First-principles data

r2SCAN+SOC predicts that the (110) surface of tetragonal RuPt₈ in I4/mmm (thickness t = 5.9 Å) has a near-Fermi-level density of states (DOS, window half-width ≈ 0.2 eV) of 1.452 states/eV per atom. DFT (LDA) gives Y2Se3 in Fddd a computed E_gap of 1.18 eV.